First-principles data

DFT (PBEsol) run on In5P3Sb2 (#119) finished: formation energy = -0.10 eV per atom
PET-OMAD-S (machine-learned potential) run on HfTaNbIr intermetallic (#216) finished: formation energy = -0.42 eV per atom
DFT (PBEsol) run on Zn4AsPN6 (Cm) finished: formation energy = -0.27 eV per atom
TPSS run on MnCu2Al Heusler alloy (Fm-3m) finished: formation energy = -0.14 eV per atom
PET-OMat-S (machine-learned potential) run on RuGaGe (ruthenium gallium germanide) (#216) finished: formation energy = -0.07 eV per atom
vdW-DF2 run on Ga7P2As3Sb2 (R3m) (remark: doubtful: it includes the strain energy of another functional's geometry) finished: formation energy = -0.20 eV per atom
r2SCAN+rVV10 run on Zr2NiSn intermetallic (#11) finished: formation energy = -0.50 eV per atom
DFT (PBEsol) run on Cs3Li2Cl5 (cesium lithium chloride) (#44) finished: formation energy = -1.97 eV per atom
optPBE-vdW run on KLiTe (potassium lithium telluride) (#62) finished: formation energy = -1.13 eV per atom
DFT-LDA run on Ba4Si2SeS7 (#1) (remark: doubtful: it includes the strain energy of another functional's geometry) finished: formation energy = -1.71 eV per atom
DFT (PBEsol) run on Nb3SnS8 (niobium tin sulfide) (#164) (remark: doubtful: it includes the strain energy of another functional's geometry) finished: formation energy = -0.86 eV per atom
r2SCAN meta-GGA run on Zn2SeTe (#156) finished: formation energy = -0.67 eV per atom
HSE06 hybrid DFT run on MoPt2Cu intermetallic (#47) finished: formation energy = -0.24 eV per atom
DFT (PBEsol) run on Ge5S4Te (#12) finished: formation energy = -0.22 eV per atom
DFT (PBEsol) run on Ca2Pd intermetallic (#139) finished: formation energy = -0.46 eV per atom
optB88-vdW run on TiCo3Zn2 intermetallic (#123) (remark: doubtful: it includes the strain energy of another functional's geometry) finished: formation energy = -0.22 eV per atom
PET-MAD-S 1.6 (machine-learned potential) run on C40 NbSi2 (#180) finished: formation energy = -0.53 eV per atom [expt.: formation enthalpy -32.1 kcal/mol (298 K)]
DFT-LDA run on alpha-BaZrP2O8 (#12) finished: formation energy = -3.19 eV per atom
r2SCAN-L run on CuCdVO4 (copper cadmium vanadium oxide) (#63) finished: formation energy = -1.77 eV per atom
r2SCAN+SOC run on HfWZr2C4 (hafnium tungsten zirconium carbide) (#47) finished: formation energy = -0.77 eV per atom
DFT-LDA run on Zr8AgAuGa2 (P422) (remark: doubtful: it includes the strain energy of another functional's geometry) finished: formation energy = -0.34 eV per atom
DFT (PBEsol) run on Ca2Zn3Al intermetallic (#8) finished: formation energy = -0.29 eV per atom
DFT-LDA run on MgRuIrGa intermetallic (#216) finished: formation energy = -0.25 eV per atom
r2SCAN meta-GGA run on Ag3PdAl3 intermetallic (#107) finished: formation energy = -0.25 eV per atom
N12 run on VNi2Si2 (I4/mmm) finished: formation energy = -0.62 eV per atom
PET-OMAD-S (machine-learned potential) run on LiSnAs (lithium tin arsenide) (#186) (remark: doubtful: it relaxed to a cell whose proportions differ from the given one's by over 8%) finished: formation energy = -0.23 eV per atom
r2SCAN+rVV10 run on NiSbSe (Pmn21) (remark: doubtful: it includes the strain energy of another functional's geometry) finished: formation energy = -0.34 eV per atom
MS2 run on Na4ZnAs2 (sodium zinc arsenide) (#166) (remark: doubtful: it includes the strain energy of another functional's geometry) finished: formation energy = -0.42 eV per atom
r2SCAN+SOC run on K2H2S (C2/c) finished: formation energy = -0.77 eV per atom
r2SCAN+rVV10 run on V2PdN (vanadium palladium nitride) (#160) finished: formation energy = -0.84 eV per atom
SOGGA11 run on Au9InSb2 (P-3m1) finished: formation energy = 0.01 eV per atom
DFT (PBEsol) run on NbMo2VSi4 (niobium molybdenum vanadium silicide) (#25) finished: formation energy = -0.34 eV per atom